Simulation summary

Crystal	Symmetry	System	Functional	Remark	Result
W3MoS8	Imm2	+1.5% biaxial strain in the (010) plane	DFT-LDA	-	hole mass (harmonic mean over directions) 0.590 m_e
YSc2InN4	I4/mmm, #139	sheared by +6.75% between the [110] and [001] axes	r2SCAN meta-GGA	doubtful: two programs disagree under PBEsol	hole mass (harmonic mean over directions) 0.411 m_e
LiSbTi2S6	R3	-0.75% uniaxial strain along [0001]	GGA-PBE	doubtful	hole mass (harmonic mean over directions) 1.164 m_e
Mg4Ga2O7	P6_3/mmc, #194	at 4 gigapascals	GGA-PBEsol	-	hole mass (harmonic mean over directions) 2.618 m_e
K2Na2H4SeS3	Cm, #8	sheared by +4.5% between the [100] and [010] axes	LAK	-	hole mass (harmonic mean over directions) 1.069 m_e
tetragonal zirconium oxysulfide	-	-	PW91	-	hole mass (harmonic mean over directions) 0.471 m_e
Ca2TiSnO6	P4/mmm	at 9 GPa	r2SCAN meta-GGA	doubtful	hole mass (harmonic mean over directions) 1.088 m_e
Cs3SbAsI9	P3m1	-	PBE+D3(BJ)	doubtful	hole mass (harmonic mean over directions) 1.128 m_e
IGZO	R3m, #160	-1.6% biaxial strain parallel to (0001)	GGA-PBE	doubtful	hole mass (harmonic mean over directions) 1.024 m_e
Ba2SrZr3O9	Pmm2, #25	-	GGA-PBE	doubtful	hole mass (harmonic mean over directions) 1.464 m_e
MgLaLuO4	I4mm	at 6 GPa	MS2	doubtful	hole mass (harmonic mean over directions) 2.540 m_e
HfGeO4	Cmmm	-	r2SCAN meta-GGA	-	hole mass (harmonic mean over directions) 1.713 m_e
AlB5N6	P-62m, #189	uniaxially strained by +3% along [1-100], zero transverse strain	DFT-LDA	-	hole mass (harmonic mean over directions) 1.011 m_e; energy relative to the unstrained cell 18.95 meV/atom; uniaxial stress, positive in tension 21.23 GPa
Ti3Se2O4	C2, #5	-	WC	-	hole mass (harmonic mean over directions) 1.520 m_e
GaAlAs2	Cm, #8	-	GGA-PBEsol	-	hole mass (harmonic mean over directions) 0.155 m_e
InGa4Al3N8	Cm, #8	+2% uniaxial deformation along [001]	GGA-PBE	-	hole mass (harmonic mean over directions) 0.639 m_e; energy relative to the unstrained cell 3.800 meV/atom; uniaxial stress, positive in tension 5.255 GPa
ScInAlN3	Imm2, #44	-	r2SCAN meta-GGA	-	hole mass (harmonic mean over directions) 0.548 m_e
CdI2-type tin(IV) selenide	-	-	TASK	-	hole mass (harmonic mean over directions) 0.941 m_e
Sr2HfTiO6	Amm2	+1.2% uniaxial strain along [100]	r2SCAN meta-GGA	doubtful	hole mass (harmonic mean over directions) 1.466 m_e
LaLuTa2O8	C2	-	DFT-LDA	-	hole mass (harmonic mean over directions) 2.014 m_e
Ca3In2As4	Pnnm, #58	-3% biaxial strain parallel to (010)	GGA-PBEsol	doubtful: the gap is so narrow that the bands may be inverted	hole mass (harmonic mean over directions) 0.091 m_e
SnSiO4	C222_1, #20	+2% biaxial strain parallel to (001)	GGA-PBEsol	doubtful	hole mass (harmonic mean over directions) 3.856 m_e
Y2InGaO6	R3	-	GGA-PBEsol	doubtful	hole mass (harmonic mean over directions) 2.646 m_e
yttrium hafnate pyrochlore	-	-1% uniaxial deformation along [110]	GGA-PBE	doubtful: the differences between the cells may be largely numerical noise or rounding	hole mass (harmonic mean over directions) 0.776 m_e
GeSi2O6	C2, #5	+1.5% biaxial strain parallel to (100)	AM05	doubtful	hole mass (harmonic mean over directions) 3.823 m_e
Ba4GaTaO8	C2/m, #12	+1.2% uniaxial deformation along [100]	GGA-PBEsol	doubtful	hole mass (harmonic mean over directions) 3.218 m_e
AlNbO4	P-4m2	at 12 GPa	mBJ	doubtful	hole mass (harmonic mean over directions) 1.221 m_e
Al4P2AsSb	Cm, #8	+3% uniaxial deformation along [010]	GGA-PBE	-	hole mass (harmonic mean over directions) 0.246 m_e; energy relative to the unstrained cell 6.480 meV/atom; uniaxial stress, positive in tension 2.909 GPa
tetragonal BTO	-	+2.4% biaxial strain parallel to (110)	r2SCAN meta-GGA	doubtful	hole mass (harmonic mean over directions) 1.286 m_e
delafossite AgTaN2	-	+1% biaxial strain parallel to (11-20)	GGA-PBE	-	hole mass (harmonic mean over directions) 0.338 m_e; energy relative to the unstrained cell 3.246 meV/atom; mean in-plane stress, positive in tension 3.890 GPa
PbMg2I6	R3m, #160	-1.6% uniaxial deformation along [0001]	DFT-LDA	-	hole mass (harmonic mean over directions) 1.200 m_e
Ba3SnTi2O9	Cmmm, #65	-	GGA-PBEsol	doubtful	hole mass (harmonic mean over directions) 1.227 m_e